First-principles data

When tetragonal Cu5Ta (space group P4/mmm) is calculated with DFT (LDA) (remark: doubtful: it includes the strain energy of another functional's geometry), the ΔH_f is 0.08 eV atom⁻¹.

When orthorhombic AgNa2RbO2 (space group Pnnm) is calculated with optB88-vdW (remark: doubtful: it includes the strain energy of another functional's geometry), the ΔH_f is -1.22 eV atom⁻¹.

We ran DFT (r2SCAN) on tetragonal NiPt2Ti (space group P4/mmm) and found that its ΔH_f is -0.83 eV atom⁻¹.

When tetragonal KN3 (space group I4/mcm) is calculated with DFT (LDA) (remark: doubtful: it includes the strain energy of another functional's geometry), the ΔH_f is -0.43 eV atom⁻¹. Experiment gives it a formation enthalpy of -0.33 kcal/mol.

When orthorhombic W5Ta3 (space group Pmm2) is calculated with N12, the ΔH_f is 0.05 eV atom⁻¹.

We ran PET-MAD-S 1.6 (machine-learned potential) on tetragonal SnSrTl2Te4 (space group I-42m) and found that its ΔH_f is -0.75 eV atom⁻¹.

We ran SevenNet-0 (machine-learned potential) on rhombohedral AuScTe2 (space group R-3m) and found that its ΔH_f is -0.77 eV atom⁻¹.

When triclinic BiInK2I4Br2 (space group P1) is calculated with revTPSS (remark: doubtful: it includes the strain energy of another functional's geometry), the ΔH_f is -1.06 eV atom⁻¹.

When YSc5AlN7 (space group R3m) is calculated with r2SCAN+D3(BJ), the ΔH_f is -2.06 eV atom⁻¹.

When tetragonal Zn2PdHf (space group P4/mmm) is calculated with DFT (r2SCAN), the ΔH_f is -0.32 eV atom⁻¹.

When tetragonal Mo2SrO4 (space group I4_1/amd) is calculated with DFT (r2SCAN), the ΔH_f is -2.13 eV atom⁻¹.

When TaW2Mo (space group Imm2) is calculated with DFT (PBEsol), the ΔH_f is -0.10 eV atom⁻¹.